First-principles data

formula; system; theory; remark; vertical level above valence band of amorphous HfO2 (charge +1 to 0) [eV]; relaxation energy after the vertical transition (charge +1 to 0) [eV]; vertical level above valence band of amorphous HfO2 (charge 0 to +1) [eV]; relaxation energy after the vertical transition (charge 0 to +1) [eV]; mass-weighted displacement ΔQ between the charge states (+1/0) [amu^½ Å]
oxygen vacancy near the a-HfO2/a-Al2O3 interface; d = 0.3 Å from interface 2 into a-Al2O3, first shell 1 Al / 2 Hf; HSE06; "one site in one model; a metastable level; this method missed its lab check; includes rebonding"; 4.81; 1.49; 1.87; 1.45; 5.5